Formula & Symmetry & System & Theory & Remark & Separation r(Rh–Rh) of the neighboring atoms pulled apart most under compression to 0% strain [Å] & Separation r(Rh–Rh) of the neighboring atoms pulled apart most under compression to 0.8% strain [Å] & Separation r(Rh–Rh) of the neighboring atoms pulled apart most under compression to 2% strain [Å] & Separation r(Rh–Rh) of the neighboring atoms pulled apart most under compression to 4% strain [Å] & Separation r(Rh–Rh) of the neighboring atoms pulled apart most under compression to 6% strain [Å] & Separation r(Rh–Rh) of the neighboring atoms pulled apart most under compression to 8% strain [Å] \\
\hline
cubic rhodium metal (Rh) & Fm-3m & under uniaxial compression along [111], all other stress components relaxed & r2SCAN & run without spin, though a magnetic state lies lower at the highest stress & 2.687 & 2.692 & 2.700 & 2.714 & 2.731 & 2.751 \\